{"formula": "Al₃Ga₃S₆Te₂Se", "sg": "Cm, #8", "xc": "BEEF-vdW", "cell volume per atom [Å³ per atom]": 25}